Computed values

[MACE-MPA-0 (machine-learned potential)] Co2NiSi6 [P-3m1], at 4 GPa: average volume per atom = 12.8 Å³/atom
[PBE0] wurtzite boron phosphide, +0.5% biaxial strain in the (0001) plane: calculated band gap = 2.56 eV; vs experiment: unstrained BP (adamantine, F-43m): band gap 2.0 eV (300 K)
[mBJ] lithium zinc thiophosphate [I-4]: harmonic mean of the directional hole effective masses = 1.188 m0
[PBEsol] La2ScInO6 [P21/c], -2.4% biaxial strain in the (001) plane: average volume per atom = 13.2 Å³/atom
[GW (G0W0 from PBE)] Hf2TiO6 [I4/mmm]: calculated smallest direct gap = 3.047 eV
[PBEsol] cubic tin telluride: unit-cell edge length a = 6.276 Å, mass density = 6.620 g/cc, mean nearest-neighbour distance = 3.138 Å, shortest Sn–neighbor distance in the first coordination shell = 3.138 Å, longest Sn bond length in the first coordination shell = 3.138 Å; vs experiment: a = 6.313 Å (fcc, 298 K), density 6.45 g/cm³ (298 K)
[PBE+U] LaAlMnO5 [P31]: unit-cell edge length a = 7.266 Å, unit-cell edge length c = 7.325 Å
[PET-MAD-S 1.6 (machine-learned potential)] AgAl [Pmmn]: lowest ω_opt(Γ) (< 0 if imaginary) = 92.50 cm⁻¹
[PBEsol] lithium aluminum hydride [P-43m], +1.5% biaxial strain in the (110) plane, other dimensions held: static dielectric constant = 11.9
[rigid-ion Morse (force field)] GeSi3O8 [C2], +4.5% biaxial strain in the (001) plane: average volume per atom = 16.8 Å³/atom
[PBE] LiCo2O4 [P2/m], +1.5% uniaxial strain along [010] (remark: doubtful): density of states N(E) averaged over approximately E_F ± 0.2 eV = 0.660 states/eV per atom, energy difference ΔE with respect to the unstrained lattice = 4.859 meV/atom, spin polarization around the Fermi energy = -87.05 %
[r²SCAN] PbZnSeTe [P3m1]: average volume per atom = 33.7 Å³/atom
[PBEsol] ordered Zr0.75Hf0.25O2 [P-4m2], +1% biaxial strain in the (001) plane: energy difference ΔE with respect to the unstrained lattice = 3.627 meV/atom, average in-plane stress (σ_xx + σ_yy)/2 (tensile > 0) = 5.618 GPa
[GW (G0W0 from PBE)] aluminum nitride: calculated band gap = 5.60 eV; vs experiment: band gap 6.2 eV (adamantine, 300 K)
[PET-MAD-S 1.6 (machine-learned potential)] Ge2Si [I4/mmm]: heat of formation = 0.62 eV per atom
[LDA] CdSnS2 [P4mm]: mean Fermi velocity ⟨v_F⟩ = 3.877 10⁵ m/s